First-principles data

| compound | space group | system | method | result |
|---|---|---|---|---|
| Fe12GeSi8Te3 | P4mm | - | r²SCAN | volume 14.7 Å³ per atom |
| Cs2WO4 (caesium tungstate) | Fmm2 | - | HSE06 | theoretical least direct gap 6.43 eV |
| Bi4La2O9 | C2 | - | HSE06 | theoretical least direct gap 2.56 eV; theoretical band gap with spin-orbit coupling 2.39 eV |
| Be8CoCu3 | R3m | (0001) surface, slab: large | r²SCAN | adsorption energy of Cl by r2SCAN -1.75 eV; adsorption energy of OH by r2SCAN -1.94 eV; adsorption energy of Cl less that of OH by r2SCAN 0.18 eV |